PET-OMat-S+D3(BJ) (machine-learned potential) gives In2GaN3 (Cmc21) a formation energy of -0.23 eV/atom. WC predicts that Sc2BiAlO6 (R3) (remark: doubtful: it includes the strain energy of another functional's geometry) has a formation energy of -2.79 eV/atom. LAK predicts that tetragonal Sr2AlBiO6 (P4/mmm, #123) (remark: doubtful: it includes the strain energy of another functional's geometry) has a formation energy of -2.41 eV/atom. r2SCAN meta-GGA gives monoclinic Pb3ZrTi2O9 (Pm, #6) (remark: doubtful: it includes the strain energy of another functional's geometry) a formation energy of -2.63 eV/atom. SevenNet-l3i5 (machine-learned potential) gives tetragonal Sr4Bi2O (I4/mmm, #139) a formation energy of -1.48 eV/atom. PET-OMat-S (machine-learned potential) predicts that Al4NPAs2 (Pmm2) (remark: doubtful: it includes the strain energy of another functional's geometry) has a formation energy of 0.04 eV/atom. DFT (PBE) predicts that triclinic YSc2In2N5 (P-1, #2) (remark: doubtful: it includes the strain energy of another functional's geometry) has a formation energy of -1.16 eV/atom. LAK predicts that cubic K2AuYCl6 (Fm-3m, #225) (remark: doubtful: it includes the strain energy of another functional's geometry) has a formation energy of -1.99 eV/atom. r2SCAN+rVV10+SOC predicts that trigonal ordered In0.25Ga0.75Te (P3m1, #156) has a formation energy of -0.40 eV/atom. DFT (PBE) gives tetragonal CoAg (P4/nmm, #129) a formation energy of 0.22 eV/atom. DFT (PBEsol) gives tetragonal AgGaSeTe (P4mm, #99) a formation energy of 0.06 eV/atom. DFT (PBE) predicts that LaAlSi (I41md) has a formation energy of -0.68 eV/atom.